crystal; symmetry; theory; largest atomic spin magnetic moment [μ_B]
tetragonal UGeO4; I4_1/amd, tetragonal; EV93; 1.991